DFT results

| Formula | Space group | Case | Method | Remark | Result |
|---|---|---|---|---|---|
| baddeleyite-type HfO2 | - | Lu_Hf–Al_Hf complex, charge -1, spin 1/2, about C1 symmetry, nucleus: Hf with 7 O at 2.02 to 2.30 Å, 2.14 Å from the atom with the most spin | r²SCAN on HSE06 geometries | this charge is never the stable one; the isotropic part lacks core polarization | Hf-177 isotropic HFCC -19.9 MHz; ¹⁷⁷Hf anisotropic hyperfine parameter b (A∥ = a + 2b) 0.93 MHz |
| amorphous In-Ga-Zn oxide (In:Ga:Zn = 1:3:2) | - | In atom (neighbours O at 2.08, 2.09, 2.10, 2.17, 2.38 and 2.39 Å; nearest metal Zn at 2.94 Å; 2.59 Å from the defect) at interstitial H (charge +1; as a hydroxyl; nearest metals Zn at 2.3 Å, In at 2.6 Å, Ga at 2.8 Å, Zn at 2.9 Å and Ga at 2.9 Å) | r²SCAN ΔSCF | not checked against measurements; a learned potential made the glass; includes a lasting rearrangement of the glass; without the cell's charged background, about 0.2 eV higher per unit of positive charge | In 3d core-level shift (CLS) from the mean In binding energy in the pristine film -0.09 eV |
| OH-terminated α-cristobalite SiO2(101) with 4.9 single Si-OH groups per nm² | - | band of the torsion of OH bonded to Si (mixed with the bend of OH bonded to Si; one mode per cell) at the reacting site after the step O-HfI3* + NH3 → O-HfI2(NH2)* + HI (earlier: HfI4 binds at O-H and loses I as HI), in-plane cell area of 1.6 nm² | r²SCAN+rVV10 | such values missed their lab check in r2SCAN+rVV10; the product may have lower forms | harmonic normal-mode frequency 862 cm⁻¹ |
| V | Im-3m | one fluorine atom captured by a single vacancy, fluorine with 5 V in its first coordination shell | r2SCAN | run without spin, though r2SCAN would give the crystal moments | lowest of the three local vibrational mode energies of F (host atoms fixed) 39 meV; second-lowest of the three local vibrational mode energies of F (host atoms fixed) 39 meV; highest of the three localised-mode energies of fluorine (frozen host) 45 meV |
| Be_i in amorphous Pd80Si20 | - | atom relaxed after insertion at the largest voids, unweighted mean over sites | r2SCAN | not checked against measurements; a learned potential made the glass | E_sol vs. bulk Be -0.68 eV; solution energy at the easiest hop's saddle against bulk Be -0.04 eV |
| BOC(CF3)(CHC(CF3)(O))* dissociation to B* + hfac* on the (100) facet of rhodium | - | hfac: hexafluoroacetylacetonate | RPBE//rev-vdW-DF2 | - | E_TS − E_IS, with the adsorbed reactant as initial state 0.98 eV |
| clean Ru(0001) | - | band of the antisymmetric W-F stretch of F bonded to Ru and W (the lower in wavenumber of 2 such; one mode per cell) at the reacting site after the step WF6 → WF5* + F*, in-plane cell area of 1.0 nm² | r²SCAN+rVV10 | such values missed their lab check in r2SCAN+rVV10; the product may have lower forms | harmonic normal-mode frequency 411 cm⁻¹ |
| antiferrodistortive SrTiO3 | - | point defect Mg_Ti, μ_tot(q = 0) = 0 μB, μ_tot(q = -1) = 1 μB, q = -1 in a metastable atomic configuration | DD-r²SCAN | one charge is never the lowest (negative U); one vibration describes it poorly; depends on the cell's size; may include a distortion of the host itself; such values missed their lab check | effective vibrational energy ħΩ of the charge 0 state along the 0/-1 configuration coordinate 59 meV; effective vibrational energy ħΩ of the charge -1 state along the 0/-1 configuration coordinate 29 meV |
| polar orthorhombic (Pca21) Hf0.5Zr0.5O2 with Al on 6.25% of the cation sites and H on 3.12% of the anion sites | - | stress-free, one quasi-random Hf15Zr15Al2O62H2 cell, uniform polarization reversal through the tetragonal structure | LDA | the same calculation in r2SCAN+rVV10 missed its lab check; real films switch at far lower fields | intrinsic E_c from the steepest slope of the path (forward) 8.3 MV/cm; intrinsic coercive field from max. dE/dP along the path, backward switching 7.4 MV/cm |
| clean Ir(111) | - | band of the skeletal bend at CH bonded to two C and Ir (mixed with the symmetric Ir-C stretch of CH bonded to two C and Ir; the 4th highest in wavenumber of 4 such; 2 modes per cell) at the reacting site after the step RuCp2 → Ru(C5H5)* + C5H5*, in-plane cell area of 1.0 nm² | PBEsol | not checked against measurements; the product may have lower forms | per-cell infrared absorption intensity for light polarized normal to the surface 0.0 km/mol |
| bare NiSi(010), in the setting Pnma, whose b is the shortest axis | - | O atom (bonded to S, and to Si of the surface; one of 2 alike) of intact adsorbed SO2, coverage 0.89 per nm² | RPBE ΔSCF on r²SCAN+rVV10 geometries | its lab check passed, but had no case like this; the thin slab distorts; the surface is metastable, as it has a lower form | BE(O 1s) relative to the Fermi edge with single-line experimental calibration 531.55 eV |
| clean (111) surface of Cu2O | - | C atom (bonded to 3 H and Si; one of 3 alike) of intact adsorbed SiMe3(NMe2), θ = 0.81 nm⁻² | r²SCAN on r²SCAN+rVV10 geometries | another termination may be more stable; the surface is metastable, as it has a lower form | atoms-in-molecules (AIM) charge on C in the ground state -0.71 e; Bader charge on C in the core-hole state, including the charge of the hole -1.45 e; Bader electrons gained by the adsorbate upon core-hole creation (overestimates the charge transfer) 0.12; range of initial-state C 1s core-level shifts among like atoms (max − min) 0.35 eV |